First-principles data

## gas-phase dissociation PtMe3(NH2)⁺ → PtMe3 + NH2⁺
ωB97M-V//ωB97X-D3(BJ) results
remark: not checked against measurements
E_diss at 0 K: 6.01 eV

## α-quartz silicon dioxide (P3₂21, No. 154), Mg_Si-S_O associate, charge -1, spin 1/2, about C1 symmetry, nucleus: O with 2 Si at 1.61 Å, 3.45 Å from the atom with the most spin
HSE06 hybrid DFT results
a_iso(¹⁷O): -2.26 MHz
anisotropic part b of the ¹⁷O hyperfine interaction (A∥ = a_iso + 2b): -0.74 MHz
electric quadrupole interaction constant eQV_zz/h of O-17: -5.45 MHz
EFG asymmetry parameter η: 0.24
Voronoi atomic spin population ρ: 0.006 electrons
spin-up minus spin-down p occupation in the atom's PAW sphere: 0.002 electrons

## gallium aluminum phosphide (GaAl₃P₄) (P-43m, No. 215), Ce_Ga center, ordered alloy
r2SCAN with HSE06 band edges results
remark: less sure for a partly filled d or f shell; not checked against measurements
(+/0) defect level above the top of the valence band: 0.57 eV
(+/0) defect level below the bottom of the conduction band: 1.74 eV

## reaction HfCp2(NH)* → HfCp(NH)* + (Cp)* on Hf/N-terminated HfN(100)
harmonic transition-state theory on optB88-vdW//rev-vdW-DF2 results
remark: the same calculation in rev-vdW-DF2 missed its lab check on barriers; an adsorbate's ring lies on the surface, and has nearly left its metal
log10 k_fwd (s⁻¹) at 200 °C: 11.1
log10 k_fwd (s⁻¹) at 300 °C: 11.5
log10 k_fwd (s⁻¹) at 400 °C: 11.8

## monoclinic HfO2 (P21/c), Si on Hf's site next to W on Hf's site, net spin 2 μB at charge -2 and 1 μB at charge -3, in a metastable form at charge -2
HISS results
remark: the pair isn't bound at some charges; such barriers missed their lab check, and real ones can be far lower
classical electron capture barrier at charge -2 from the configuration coordinate diagram: 0.05 eV
non-radiative electron-capture barrier by Marcus theory, starting from charge state -2: 0.05 eV

## amorphous phase of In-Ga-Zn-O with 3:1:2 cation stoichiometry, O atom (neighbours Ga at 1.81 Å (which has 4 O), Zn at 2.00 Å (4 O), In at 2.22 Å (6 O)), melt-quench model no. 5, without defects, 1 eV smearing, energy calibration from the experimental ZnO peak position
r2SCAN with half a core hole results
remark: not checked against measurements; a learned potential made the glass
O K-edge XAS peak cross-section (1st of 3 peaks): 0.93 Mb
O K-edge XANES peak height (absolute cross section, 2nd of 3 peaks): 1.00 Mb
O K-edge NEXAFS cross section at the 3rd of 3 maxima: 0.60 Mb

## polar orthorhombic Hf₀.₂₅Zr₀.₇₅O₂ (space group 29) with cation-site Mg at 6.25% and compensating O vacancies on 3.12% of the O sublattice, 0 GPa, one Zr₂₃Hf₇Mg₂O₆₂ quasirandom supercell, lowest of the unconstrained ferroelectric switching paths found, 32 formula units
r2SCAN+rVV10 results
remark: not checked against measurements
polarization switching barrier: 19.6 meV per formula unit

## reaction H₃PO₄ + Si(SiH₃)₃(NHSiH₃) → SiH₃(NH₂) + Si(SiH₃)₃(OP(O)(OH)₂) in water, in pure water, 1 M undissociated molecules, continuum solvation only
LC-ωPBE-D3(BJ)/SMD//B3LYP-D4 results
remark: checked against only a few measurements
free-energy change ΔG from reactants to products at 25 °C: -23.9 kJ/mol

## polar orthorhombic ZrO₂ (space group 29) with cation-site Lu at 6.25% and compensating O vacancies on 1.56% of the O sublattice, uniform cation-plane-crossing switching path through Pbcm (oxygen crosses), (001) film, ε_biax = -2%, one quasirandom Zr₃₀Lu₂O₆₃ cell
DFT (PBEsol) results
remark: not checked against measurements
polarization switching barrier: 122.9 meV per formula unit
energy of the polarization-reversed state with respect to the starting state, for a fixed dopant arrangement: 1.6 meV per formula unit
switched charge density along c divided by two (Ps): 65.5 μC/cm²

## α-aluminium oxide (R-3c, No. 167), Au_Al center, charge 0, spin 1, about C3 symmetry, nucleus: Au with 6 O at 2.06 to 2.16 Å, part of the defect and with the most spin
DD-PBE0 on HSE06 geometries results
remark: transition-metal guests' couplings missed their lab check; the orbital term is left out, and may be large
¹⁹⁷Au isotropic hyperfine coupling constant: -162 MHz
¹⁹⁷Au anisotropic hyperfine coupling b (A∥ = a + 2b): -1.66 MHz

## amorphous phase of In-Ga-Zn-O with 1:4:1 cation stoichiometry, Ga atom (neighbours O at 1.83, 1.85 and 1.86 Å; H at 1.71 Å; nearest metal In at 3.04 Å; 1.71 Å from the defect) at an O vacancy holding one H (charge +1; as H on metal; the missing O was bonded to 2 Ga and 1 Zn; nearest metals Ga at 1.9 Å, Ga at 1.9 Å, Zn at 2.3 Å, Zn at 3.6 Å and Zn at 3.7 Å)
LAK ΔSCF on r2SCAN geometries results
remark: not checked against measurements; a learned potential made the glass; without the cell's charged background, about 0.2 eV higher per unit of positive charge
Ga 2p XPS binding energy shift vs. the mean over Ga atoms in the defect-free film: 0.55 eV

## short-circuited capacitor of tetragonal P4mm PbTiO₃ (001) between a SrO-terminated SrRuO₃(001) bottom electrode and a SrO-terminated SrMoO₃(001) top electrode, 17 cation planes thick, ending in TiO2, cubic perovskite SrRuO3 and cubic perovskite SrMoO3 strained to fit the film, abrupt single-domain model, polarized away from the top interface, reached by spontaneous reversal from the opposite polarity
TASK on r2SCAN+rVV10 geometries results
remark: not checked against measurements; carriers spilled into the film in r2SCAN+rVV10, so barriers and fields reflect a pinned band edge, not the interface
E⊥ in the film (normal to the film plane, negative if opposing P): -4.0 MV/cm

## bare TiN(100), surface Ti atom (bonded to 5 N, and to C of the adsorbate; level with the adsorbate-free surface's top heavy atom; one of 2 alike) beside reacted NiCp2 (split into C5H5Ni (on N) and C5H5 (on Ti)), coverage 0.86 per nm²
r2SCAN on r2SCAN+rVV10 geometries results
remark: other products may be lower
Bader charge on Ti in the ground state: 1.86 e
Ti Bader charge (core-hole state, incl. hole charge): 1.48 e

## wurtzite ZnO (P63mc), Ag on Zn's site next to Li on Zn's site, charge 0, spin 1, about Cs symmetry, nucleus: Zn with 4 O at 1.96 to 1.98 Å, 3.28 Å from the atom with the most spin, mean of 2 alike
HSE06 hybrid DFT results
remark: the isotropic part lacks core polarization
isotropic part of the zinc-67 hyperfine coupling: -6.39 MHz
⁶⁷Zn dipolar hyperfine coupling T (A∥ = a_iso + 2T): -0.65 MHz

## reaction AlH(N(CH3)3)* → Al(N(CH3)3)* + H* on Al/Cu-terminated θ-CuAl2(101)
rev-vdW-DF2 results
remark: this method puts whole depositions too far uphill
reaction energy relative to isolated adsorbed species, without coadsorbate interactions: -0.18 eV

## the reaction CH2CH(CH2)O* + O* → CH2CH(CH)O* + OH* on Ir(100)
RPBE//rev-vdW-DF2 results
activation energy Ea (reference: reactants adsorbed separately): 1.05 eV

## ruthenium metal (P6₃/mmc, No. 194), substitutional-interstitial Ti-B pair (Ti on the Ru site), 96-site supercell, pair separation 3.31 Å, 3 common host neighbors, B coordinated by 6 Ru
r2SCAN meta-GGA results
shortest boron-ruthenium distance: 2.01 angstrom

## the reaction Si3H8* → SiH3SiHSiH3* + H* on Si-terminated tetragonal MoSi2(112) precovered with 5.6 I per nm², 1.24 nm² cell
r2SCAN+rVV10//rev-vdW-DF2 results
remark: the same calculation in rev-vdW-DF2 missed its lab check on clean surfaces' barriers; the surface itself rearranges; the barrier may be far too high, as the path may not begin at the reactant's lowest pose; the layer rearranges into a higher form than its reference, and a lower one may exist; the search may have missed a lower arrangement of the layer
intrinsic activation energy of the surface step, from the adsorbed reactant: 1.28 eV

## rutile titania, Ga_Ti-Hᵢ associate, charge -1, spin 1/2, about C1 symmetry, nucleus: Ti with 6 O at 1.95 to 2.04 Å, with the most spin
DD-PBE0 on HSE06 geometries results
remark: not checked against measurements
CQ(⁴⁷Ti): 15.3 MHz

## InGaZnO4 (P2/m), Al on Ga's site next to a vacancy of Zn, with its cations ordered, net spin 1 μB at charge -1 and 0 μB at charge -2
DD-r2SCAN results
remark: one charge is never the lowest (negative U); such values missed their lab check
E(q = -1, Req of q = -2) − E(q = -1, Req of q = -1): 1.08 eV
Huang–Rhys factor in charge state -1, starting from the geometry of charge state -2: 40
accepting-mode phonon energy ħΩ for charge state -1, along the -1/-2 configuration coordinate: 23 meV
E(q = -2, Req of q = -1) − E(q = -2, Req of q = -2): 1.54 eV
Huang–Rhys factor in charge state -2, starting from the geometry of charge state -1: 44
accepting-mode phonon energy ħΩ for charge state -2, along the -1/-2 configuration coordinate: 32 meV

## t-tellurium, P_Te center
HSE06 + a hydrogenic model with r2SCAN's band mass results
remark: an unsure finite-size correction; spin-orbit coupling matters here, and is left out; this method missed its lab check
(0/-) defect level below the bottom of the conduction band: 0.61 eV

## an N vacancy near the interface of SiO2 on the polar faces of GaN, 0.7 Å into the GaN from interface 2, the N face, (000-1), of GaN against SiO2, total charge +2, reaction: H in the N vacancy → the vacancy + H on a nearby anion
r2SCAN meta-GGA results
remark: one path at one site in one model; may include a change elsewhere in the stack; not checked against measurements
ΔE‡ (forward): 1.54 eV
activation energy of the reverse reaction: 1.87 eV
EFS − EIS: -0.33 eV

## individual Mn atom on an uncovered InP(110) substrate, prior to any reaction with the substrate
r2SCAN+rVV10 results
remark: this method missed its lab check; the intact adatom is only metastable
Eb = E_slab + E_atom − E_slab+atom: 2.50 eV

## interstitial W in a bond-switching model of normal-density amorphous SiO₂, charge state 0, averaged over the lowest-energy site in each cell
r2SCAN meta-GGA results
remark: this method missed its lab check; the glass is a bond-switching model
nearest-neighbor distance of W: 1.80 angstrom